Within PBEsol on HSE06 geometries, an O vacancy (charge +2; 1.2 Å into the amorphous Al2O3 from the interface; nearest its centre are Al at 2.2 Å, O at 2.2 Å and O at 2.6 Å) in a stack of amorphous Al2O3 film on amorphous In3GaZn2O8 (remark: atoms' shifts narrowly missed their lab check; one small model of the interface; includes a wider rearrangement of the stack) is found to have an initial-state Al 2p binding-energy shift caused by the defect (one atom 2.2 Å from the defect's centre) of -0.39 eV, an initial-state O 1s binding-energy shift caused by the defect (one atom 2.2 Å from the defect's centre) of -0.35 eV, an initial-state O 1s binding-energy shift caused by the defect (one atom 2.6 Å from the defect's centre) of -0.03 eV, an initial-state O 1s binding-energy shift caused by the defect (one atom 2.7 Å from the defect's centre, the lower in value of 2 sorts there) of -0.42 eV, an initial-state O 1s binding-energy shift caused by the defect (one atom 2.7 Å from the defect's centre, the higher in value of 2 sorts there) of 0.18 eV and an initial-state Al 2p binding-energy shift caused by the defect (one atom 2.7 Å from the defect's centre) of 0.50 eV.

Within PBEsol on HSE06 geometries, an O vacancy (charge 0; 2.7 Å into the amorphous Al2O3 from the interface at the Ga face (0001) of Al0.25Ga0.75N; nearest its centre are Al at 1.5 Å, Al at 1.7 Å and Al at 1.9 Å) in a stack of Al2O3/Al0.25Ga0.75N(0001) (remark: atoms' shifts narrowly missed their lab check; one small model of the interface; the glass has partly ordered; atoms move off their sites) is found to have an initial-state Al 2p binding-energy shift caused by the defect (one atom 1.5 Å from the defect's centre) of -0.13 eV, an initial-state Al 2p binding-energy shift caused by the defect (one atom 1.7 Å from the defect's centre) of -1.17 eV, an initial-state Al 2p binding-energy shift caused by the defect (one atom 1.9 Å from the defect's centre) of 0.35 eV, an initial-state O 1s binding-energy shift caused by the defect (one atom 1.9 Å from the defect's centre) of 0.87 eV, an initial-state O 1s binding-energy shift caused by the defect (one atom 2.2 Å from the defect's centre) of 0.65 eV and an initial-state O 1s binding-energy shift caused by the defect (one atom 2.3 Å from the defect's centre) of 0.44 eV.

Within PBEsol on HSE06 geometries, an O vacancy (charge 0; at the interface; nearest its centre are O at 1.4 Å, Al at 1.8 Å and Ga at 1.9 Å) in a stack of Al2O3 on In0.5Ga0.5As(001) with cation termination (remark: atoms' shifts narrowly missed their lab check; one small model of the interface; the alloy is an ordered stand-in; includes a wider rearrangement of the stack; its carriers may lie in a trap of the stack's own; atoms move off their sites) is found to have an initial-state Al 2p binding-energy shift caused by the defect (one atom 3.6 Å from the defect's centre) of 0.15 eV, an initial-state In 3d binding-energy shift caused by the defect (one atom 4.0 Å from the defect's centre) of -0.05 eV, an initial-state O 1s binding-energy shift caused by the defect (one atom 4.0 Å from the defect's centre) of 0.12 eV, an initial-state As 3d binding-energy shift caused by the defect (one atom 4.0 Å from the defect's centre) of -0.01 eV and an initial-state Al 2p binding-energy shift caused by the defect (one atom 4.1 Å from the defect's centre) of 0.96 eV.

Within PBEsol on HSE06 geometries, an O vacancy (charge 0; 1.2 Å into the amorphous Al2O3 from the interface; nearest its centre are Al at 1.4 Å, Al at 1.5 Å and O at 2.2 Å) in a stack of amorphous Al2O3 on amorphous InGa3Zn2O8 (remark: atoms' shifts narrowly missed their lab check; one small model of the interface; includes a wider rearrangement of the stack; atoms move off their sites) is found to have an initial-state Al 2p binding-energy shift caused by the defect (one atom 3.3 Å from the defect's centre) of 0.53 eV, an initial-state Ga 2p binding-energy shift caused by the defect (one atom 3.5 Å from the defect's centre) of -0.09 eV, an initial-state Zn 2p binding-energy shift caused by the defect (one atom 3.6 Å from the defect's centre) of -0.08 eV and an initial-state Al 2p binding-energy shift caused by the defect (one atom 3.6 Å from the defect's centre) of 0.52 eV.

Within PBEsol on HSE06 geometries, an O vacancy (charge +1; spin moment 1 μB; 4.4 Å into the amorphous Al2O3 from the interface; nearest its centre are Al at 1.9 Å, Al at 2.0 Å and Al at 2.1 Å) in a stack of amorphous Al2O3 on β-Ga2O3(-201) (remark: atoms' shifts narrowly missed their lab check; one small model of the interface; the glass has partly ordered) is found to have an initial-state Al 2p binding-energy shift caused by the defect (one atom 1.9 Å from the defect's centre) of 0.92 eV, an initial-state Al 2p binding-energy shift caused by the defect (one atom 2.0 Å from the defect's centre) of 0.76 eV, an initial-state Al 2p binding-energy shift caused by the defect (one atom 2.1 Å from the defect's centre) of 0.70 eV, an initial-state O 1s binding-energy shift caused by the defect (one atom 2.3 Å from the defect's centre, the lower in value of 2 sorts there) of 1.04 eV, an initial-state O 1s binding-energy shift caused by the defect (one atom 2.3 Å from the defect's centre, the higher in value of 2 sorts there) of 1.16 eV and an initial-state O 1s binding-energy shift caused by the defect (one atom 2.5 Å from the defect's centre, the lower in value of 2 sorts there) of 0.61 eV.